gallium(III) nitride, Ca substitutional on Ga complexed with a Sn substitutional on Ga, charge +1, spin 1/2, about C1 symmetry, nucleus: Ga with 4 N at 1.93 to 1.95 Å, 4.65 Å from the atom with the most spin / PBEsol on HSE06 geometries (remark: the isotropic part lacks core polarization) / isotropic ⁶⁹Ga hyperfine coupling a -12.4 MHz / axial ⁶⁹Ga hyperfine coupling b (A∥ = a + 2b) 3.00 MHz